Computed values

r2SCAN meta-GGA predicts that In$_3$BSb$_4$ [P4/mmm, tetragonal] has a volume of 26 Å³/atom.
PET-OMat-S (machine-learned potential) predicts that Ir$_2$In$_5$ [C2/c, monoclinic] has a volume of 21 Å³/atom.
MACE-MPA-0 (machine-learned potential) gives InPtSi [Pnma, orthorhombic] a shear modulus (Hill average) of 16.87 GPa, a Young's modulus (Hill average) of 48.11 GPa, a Poisson's ratio (Hill average) of 0.426, a longitudinal speed of sound in a polycrystal of 3.549 km/s, a transverse speed of sound in a polycrystal of 1.276 km/s and an elastic Debye temperature of 164.5 K.
PET-MAD-S 1.6 (machine-learned potential) gives Hf2Rh3 [I4/mmm] (remark: without LO-TO splitting) a highest zone-center phonon of 191 cm-1.
HSE06 hybrid DFT gives GaInAs2 [Pmc21] a calculated smallest direct gap of 0.702 eV. As measured, Ga0.5In0.5As (alloy, F-43m) has a band gap of 0.72 eV (polycrystal, 300 K, direct, n = 5e16 to 2.5e18 cm-3, photoconductivity).
r²SCAN+D3(BJ) gives C$_2$H$_4$P$_4$ [Cc, monoclinic] a volume of 16 Å³/atom.
r2SCAN meta-GGA predicts that Nb5Ag3 [Cmm2] has a density of states within about 0.2 eV of the Fermi level of 0.784 states/eV per atom.
r2SCAN meta-GGA predicts that SrMoO$_3$ [Imma, orthorhombic] (applied [100]–[001] shear of +4.5%) has an energy relative to the unstrained cell of 8.166 meV/atom and a shear stress of 4.577 GPa.